Calculated properties

According to r2SCAN+rVV10, Rb3In2Bi3 (Cmcm) has an E_f of -0.43 eV per atom. At the r²SCAN level, MgCrB4 (Pbam) (no spin) shows an E_f of -0.24 eV per atom. At the r²SCAN level, Sc8Se3S4 (C2/m) shows an E_f of -1.83 eV per atom. According to r²SCAN, the cobalt scandium telluride CoScTe (F-43m, No. 216) has an E_f of -0.77 eV per atom. At the revTPSS level, L11 CuNi shows an E_f of 0.02 eV per atom. At the r²SCAN level, AsHLiPr (P4/nmm, No. 129) shows an E_f of -1.11 eV per atom. According to r²SCAN, the sodium boride NaB₆ (Pm-3m, No. 221) has an E_f of -0.06 eV per atom. According to r2SCAN+rVV10, AlPSZn (Pmm2, No. 25) has an E_f of -0.82 eV per atom. According to r²SCAN, the titanium manganese silicide Ti₄Mn₂Si₅ (Ibam, No. 72) has an E_f of -0.67 eV per atom. At the r²SCAN level, Nd2Zn2Ga3 (Cmcm) shows an E_f of -0.65 eV per atom. At the r²SCAN level, the Ca-Pd-Zn compound Ca₃PdZn₂ (Pnma, No. 62) shows an E_f of -0.42 eV per atom. At the r2SCAN+rVV10 level, the lanthanum bismuth titanium oxide LaBi₃Ti₃O₁₂ (Pc, No. 7) shows an E_f of -2.72 eV per atom.